First-principles data

Within r2SCAN meta-GGA, InNi₂La (Pmma) is found to have a mean Bader basin volume V_Bader of La of 22.3 Å^3, a mean Bader basin volume V_Bader of Ni of 14.5 Å^3 and a mean Bader basin volume V_Bader of In of 26.0 Å^3.

La₂NCl (R3̄m) was studied in r2SCAN meta-GGA, where its mean Bader basin volume V_Bader of La equals 23.1 Å^3, its mean Bader basin volume V_Bader of N equals 15.4 Å^3 and its mean Bader basin volume V_Bader of Cl equals 26.5 Å^3.

Within r2SCAN meta-GGA, Mg4ZrZn5 (P4/mmm) is found to have a mean Bader basin volume V_Bader of Mg of 6.3 Å^3, a mean Bader basin volume V_Bader of Zr of 17.2 Å^3 and a mean Bader basin volume V_Bader of Zn of 26.4 Å^3.

MoCaF₅ (C2/c) was studied in r²SCAN+U, where its mean Bader basin volume V_Bader of Ca equals 11.8 Å^3, its mean Bader basin volume V_Bader of Mo equals 13.4 Å^3 and its mean Bader basin volume V_Bader of F equals 16.7 Å^3.

Cu₂YSr (Amm2) was studied in r2SCAN meta-GGA, where its mean Bader basin volume V_Bader of Sr equals 21.5 Å^3, its mean Bader basin volume V_Bader of Y equals 22.8 Å^3 and its mean Bader basin volume V_Bader of Cu equals 28.3 Å^3.

Within r2SCAN meta-GGA, GaCoRh₂ (P4/mmm) is found to have a mean Bader basin volume V_Bader of Rh of 16.0 Å^3, a mean Bader basin volume V_Bader of Co of 10.3 Å^3 and a mean Bader basin volume V_Bader of Ga of 10.8 Å^3.

LiTl3F6 (Fm-3m) was studied in r2SCAN meta-GGA, where its mean Bader basin volume V_Bader of Li equals 3.1 Å^3, its mean Bader basin volume V_Bader of Tl equals 22.0 Å^3 and its mean Bader basin volume V_Bader of F equals 14.0 Å^3.

InGeTaO₆ (P3̄1c) was studied in r2SCAN meta-GGA, where its mean Bader basin volume V_Bader of In equals 11.8 Å^3, its mean Bader basin volume V_Bader of Ge equals 6.0 Å^3, its mean Bader basin volume V_Bader of Ta equals 8.9 Å^3 and its mean Bader basin volume V_Bader of O equals 12.6 Å^3.

Within r2SCAN meta-GGA, BaSr3Ti4O12 (I4mm) is found to have a mean Bader basin volume V_Bader of Ba of 19.9 Å^3, a mean Bader basin volume V_Bader of Sr of 15.7 Å^3, a mean Bader basin volume V_Bader of Ti of 6.8 Å^3 and a mean Bader basin volume V_Bader of O of 12.5 Å^3.

Within r2SCAN meta-GGA, CoPTe (Pca21) is found to have a mean Bader basin volume V_Bader of Co of 11.3 Å^3, a mean Bader basin volume V_Bader of P of 16.7 Å^3 and a mean Bader basin volume V_Bader of Te of 22.1 Å^3.

Within r²SCAN+U, Ir₂NiF₉ (P321) is found to have a mean Bader basin volume V_Bader of Ni of 9.8 Å^3, a mean Bader basin volume V_Bader of Ir of 12.8 Å^3 and a mean Bader basin volume V_Bader of F of 13.1 Å^3.

Within r2SCAN meta-GGA, CaBi(BF4)F6 (P21/c) is found to have a mean Bader basin volume V_Bader of Ca of 11.5 Å^3, a mean Bader basin volume V_Bader of Bi of 11.6 Å^3, a mean Bader basin volume V_Bader of B of 1.0 Å^3 and a mean Bader basin volume V_Bader of F of 15.0 Å^3.

C₈H₁₂BrN₃O₃S (P2₁) was studied in r²SCAN+rVV10, where its mean Bader basin volume V_Bader of C equals 7.6 Å^3, its mean Bader basin volume V_Bader of H equals 4.9 Å^3, its mean Bader basin volume V_Bader of O equals 15.7 Å^3, its mean Bader basin volume V_Bader of N equals 13.0 Å^3, its mean Bader basin volume V_Bader of S equals 25.9 Å^3 and its mean Bader basin volume V_Bader of Br equals 40.1 Å^3.

RuRhCaO₆ (P3̄1c) was studied in r2SCAN meta-GGA, where its mean Bader basin volume V_Bader of Ca equals 12.5 Å^3, its mean Bader basin volume V_Bader of Rh equals 10.5 Å^3, its mean Bader basin volume V_Bader of Ru equals 9.6 Å^3 and its mean Bader basin volume V_Bader of O equals 13.5 Å^3.

Within r2SCAN meta-GGA, RhCoTa₄ (P4/mcc) is found to have a mean Bader basin volume V_Bader of Ta of 16.1 Å^3, a mean Bader basin volume V_Bader of Co of 14.5 Å^3 and a mean Bader basin volume V_Bader of Rh of 17.8 Å^3.

MgZnTe2 (Pnma) was studied in r²SCAN+rVV10, where its mean Bader basin volume V_Bader of Mg equals 7.8 Å^3, its mean Bader basin volume V_Bader of Zn equals 17.4 Å^3 and its mean Bader basin volume V_Bader of Te equals 52.9 Å^3.